Calculated properties

When Ce3Sn5 [Cmcm] is calculated with r²SCAN, the spontaneous magnetization is 0.18 T and the spin polarization of the density of states at the Fermi level is 29 %.
When La3Mg4 [I4/mmm] is calculated with r²SCAN, the spectral width of the hyperbolic regime is 0.00 eV and the ⟨ε_2^inter⟩ (800–2500 nm) is 43.
When W5Mo6Al [Immm] is calculated with r²SCAN, the ⟨q_Bader⟩(W) is -0.10 e, the ⟨q_Bader⟩(Mo) is -0.10 e and the ⟨q_Bader⟩(Al) is 1.08 e.
When KCu3Te2 [C2/m] is calculated with r²SCAN, the V_zz(K) is -0.83 ×10²¹ V/m², the electric field gradient asymmetry η at the potassium nucleus is 0.32, the magnitude of the K quadrupole coupling constant is 1.22 MHz and the highest-frequency K NQR line is 0.618 MHz.
We ran r²SCAN+rVV10 on CsTlCeCl6 [P-31c] and found that its mean atoms-in-molecules (AIM) basin volume for Cs is 38.9 Å³, its mean atoms-in-molecules (AIM) basin volume for Tl is 33.1 Å³, its mean atoms-in-molecules (AIM) basin volume for Ce is 17.7 Å³ and its mean atoms-in-molecules (AIM) basin volume for Cl is 36.0 Å³.
We ran r²SCAN on ordered Mg0.75Cd0.125Zn0.125O [P4/mmm] and found that its rigidity modulus is 105 GPa, its Young's modulus of elasticity is 261 GPa, its Poisson ratio (ν) is 0.24, its volumetric mass density is 4.69 g/cm3, its bulk modulus B is 165 GPa and its universal anisotropy factor A_U is 0.14.
We ran r²SCAN on U4Ni11Ga20 [C2/m] and found that its electron occupation of the 4s subshell per gallium atom is 1.1, its barycentre of the filled part of the Ga 4s band referenced to the Fermi energy is -6.64 eV, its electron occupation of the 4p subshell per gallium atom is 2.1 and its barycentre of the filled part of the Ga 4p band referenced to the Fermi energy is -3.60 eV.
We ran r²SCAN on KNa2ZnF5 [Immm] and found that its electron effective mass along the a axis is 0.54 mₑ, its electron effective mass along the c axis is 0.54 mₑ and its electron effective mass along b is 0.58 mₑ.
We ran r²SCAN on ScAlO3 [P21/m] and found that its magnitude of the Al quadrupole coupling constant is 3.57 MHz and its highest-frequency Al NQR line is 1.05 MHz.
We ran r²SCAN on YZr2 [Cmcm] and found that its cell volume per atom is 26 Å³/atom.
When YCu3Ga2 [Cmmm] is calculated with r²SCAN, the CIE 1976 lightness is 77, the a* coordinate in CIELAB color space is -2, the yellowness (b*) is 7 and the CIELAB chroma is 7.
When Ti5AgGa3 [P63/mcm] is calculated with r²SCAN, the logarithmic derivative of the magnetic moment with respect to volume is 4.27 and the bulk modulus B is 121 GPa.
When Ag2TeO3 [P21/c] is calculated with r²SCAN, the ratio of bulk modulus to shear modulus is 4.47, the longitudinal sound velocity is 2.62 km s⁻¹, the S-wave velocity V_S is 1.09 km s⁻¹, the mean sound velocity v_m is 1.23 km s⁻¹, the Debye temperature T_D is 148 K and the minimum lattice thermal conductivity κ_min is 0.43 W/m·K.
We ran r²SCAN on BaPdCuSb2 [P4/nmm] and found that its N(E_F) with SOC is 0.37 per eV per atom.
We ran r²SCAN+rVV10 shifted to the HSE06 gap on Cs4NpO5 [I4] and found that its refractive index n (λ → ∞) is 1.82, its optical permittivity ε_opt is 3.33, its refractive index at 589 nm is 1.86, its Δn (long-wavelength limit) is 0.084, its birefringence (λ = 589 nm) is 0.087 and its V-number is 36.
We ran r²SCAN+rVV10 on Cs2GaNpBr6 [C2/m] and found that its m_e* at 5° from the (100) plane normal is 37 mₑ, its conduction-band effective mass at 5° from the c axis is 47 mₑ and its electron effective mass along b is 47 mₑ.
We ran r²SCAN on V3Ir5 [Amm2] and found that its N(E_F) with SOC is 0.52 per eV per atom and its cohesive energy per atom with spin-orbit coupling (SOC) is 6.28 eV/atom.
We ran r²SCAN+rVV10 on TcCl2F2 [Immm] and found that its splitting between the top valence band and the next same-spin band is 0.02 eV.
When NbNi4Ga [C2/m] is calculated with r²SCAN, the reflectance at 450 nm is 58 %, the reflectance at 550 nm is 55 %, the reflectance at 633 nm is 53 % and the reflectance at 650 nm is 53 %.
When AcAl2AmO6 [P42/ncm] is calculated with r²SCAN shifted to the HSE06 gap, the refractive index n (λ → ∞) is 2.09, the optical permittivity ε_opt is 4.36, the refractive index at 589 nm is 2.20, the Δn (long-wavelength limit) is 0.002, the birefringence (λ = 589 nm) is 0.010 and the photon energy at which the direct absorption coefficient reaches 1 μm⁻¹ is 2.90 eV.
We ran r²SCAN+U on CaMnO2 [Fd-3m] and found that its ΔH_f is -2.6 eV/atom.
We ran r²SCAN on Ba12Au6Al [Im-3] and found that its V_zz(Ba) is -5.55 ×10²¹ V/m², its electric field gradient asymmetry η at the barium nucleus is 0.95, its magnitude of the Ba quadrupole coupling constant is 31.7 MHz, its highest-frequency Ba NQR line is 18.1 MHz and its V_zz(Al) is 0.00 ×10²¹ V/m².
When TiCoRhZn [F-43m] is calculated with r²SCAN, the largest local spin moment inside an integration sphere is 0.89 μ_B.
When Y5Cu2Sn [I4/mcm] is calculated with r²SCAN, the Fermi-level density of states is 0.90 per eV per atom.
We ran r²SCAN on Ta2Co3Ni3 [Pmmm] and found that its ΔH_f is -0.2 eV/atom.
We ran r²SCAN on YMgPd2Ga2 [P-3m1] and found that its electron occupation of the 4p subshell per gallium atom is 2.5 and its barycentre of the filled part of the Ga 4p band referenced to the Fermi energy is -2.73 eV.
When LuBiTe3 [R3m] is calculated with r²SCAN+rVV10, the m_h (∥ ab) is 0.63 mₑ and the m_h* (∥ c) is 0.47 mₑ.
When TaVRuGa [F-43m] is calculated with r²SCAN, the Ta magnetic moment is 0.03 μ_B, the V magnetic moment is 2.24 μ_B and the Ru magnetic moment is 0.28 μ_B.
We ran r²SCAN on Zr2MnB2 [P4/mbm] and found that its average spin moment per Mn atom including induced moments is 2.5 μ_B.
When Hg3HfSe2F6 [P-3m1] is calculated with r²SCAN, the E(VB) − E(VB−1) is 0.00 eV.
When Rb2KZnBr5 [I4/mcm] is calculated with r²SCAN+rVV10, the CBM effective mass is 0.40 mₑ.
We ran r²SCAN+U on Sr2GdCu2RuO8 [P4/mmm] and found that its cell volume per atom is 12 Å³/atom.